DFT results

Formula  Space group  System  Theory  Result
orthorhombic Ca2MgPd2  Immm  neutral vacant Mg site, Mg-rich  r2SCAN  unrelaxed formation energy 1.48 eV; change of net moment 0.0 μB
monoclinic InGa3N4  Cm  neutral vacant Ga site, site 2a at 0.25 0 0.58, Ga-rich  r2SCAN  unrelaxed formation energy 8.06 eV; change of net moment 1 μB
monoclinic GaAl7N8  Cm  neutral vacant Al site, site 4b at 0.33 0.25 0.17, Al-rich  r2SCAN  unrelaxed formation energy 10.23 eV; change of net moment 3 μB
ThCr2Si2-type BaRu2As2  I4/mmm  neutral Ru vacancy, Ru-rich  r2SCAN  unrelaxed formation energy 1.29 eV; change of net moment 0.0 μB
Be2PN3  Cmc21  neutral Be vacancy, Be-rich  r2SCAN  unrelaxed formation energy 7.68 eV; change of net moment 2 μB
tetragonal strontium diazenide  I4/mmm  neutral vacant N site, N-rich  r2SCAN  unrelaxed formation energy 1.93 eV; change of net moment 2.2 μB
tetragonal BaNi2P4  -  neutral vacant Ba site, Ba-rich  r2SCAN  unrelaxed formation energy 4.27 eV; change of net moment 0.0 μB
tetragonal HfTi3P2  I4mm  neutral vacant P site, site 2a at 0 0 0.81, P-rich  r2SCAN  unrelaxed formation energy 5.31 eV
monoclinic Ti4CN3  P2/c  neutral vacant Ti site, site 4g at 0.25 0.37 0.49, Ti-rich  r2SCAN  unrelaxed formation energy 5.10 eV; change of net moment 0.0 μB
Sc6AsS5  C2/m  neutral S vacancy, site 4h at 0 0.17 0.5, S-rich  r2SCAN  unrelaxed formation energy 4.40 eV; change of net moment 0.0 μB
orthorhombic VRhAs  Pnma  neutral vacant vanadium site, V-rich  r2SCAN  unrelaxed formation energy 1.44 eV
hexagonal EuHgSn  P63mc  neutral vacant Eu site, Eu-rich  r2SCAN  unrelaxed formation energy 2.45 eV; change of net moment -8.1 μB
monoclinic CaAl2SiO6  Cc  neutral vacant O site, site 4a at 0.14 0.26 0.46, O-rich  r2SCAN  unrelaxed formation energy 6.50 eV; change of net moment 0.0 μB
hexagonal Pt3In2  P63/mmc  neutral vacant In site, site 2b at 0 0 0.25, In-rich  r2SCAN  unrelaxed formation energy 3.17 eV; change of net moment 0.0 μB
cubic nickel disulfide  -  neutral vacant Ni site, Ni-rich  r2SCAN  unrelaxed formation energy 2.27 eV
chalcopyrite silver gallium telluride  -  neutral vacant Te site, Te-rich  r²SCAN+rVV10  unrelaxed formation energy 3.51 eV; change of net moment 0.0 μB
anatase (titanium dioxide)  -  neutral vacant O site, O-rich  r2SCAN  unrelaxed formation energy 5.68 eV; change of net moment 0.0 μB
Zn3MoN4  Pmn21  neutral Zn vacancy, site 2a at 0 0.17 0, Zn-rich  r2SCAN  unrelaxed formation energy 5.55 eV
Y2NiPt3Si4  P-4m2  neutral Y vacancy, Y-rich  r2SCAN  unrelaxed formation energy 4.57 eV; change of net moment 0.0 μB
orthorhombic CuInSeS  I212121  neutral vacant Se site, Se-rich  r2SCAN  unrelaxed formation energy 3.27 eV; change of net moment 0.0 μB
rhombohedral Ni3AuSi6  R-3m  neutral vacant Au site, Au-rich  r2SCAN  unrelaxed formation energy 1.34 eV; change of net moment 0.0 μB
hexagonal Ho6CoTe2  P-62m  neutral vacant Co site, Co-rich  r²SCAN+rVV10  unrelaxed formation energy 1.12 eV; change of net moment without 4f moments -1.3 μB
hexagonal La3TiSb5  P63/mcm  neutral vacant Sb site, site 4d at 1/3 2/3 0, Sb-rich  r²SCAN+rVV10  unrelaxed formation energy 2.06 eV; change of net moment 0.0 μB
ZrTiSe4  P2/m  neutral Ti vacancy, Ti-rich  r²SCAN+rVV10  unrelaxed formation energy 7.09 eV; change of net moment 0.0 μB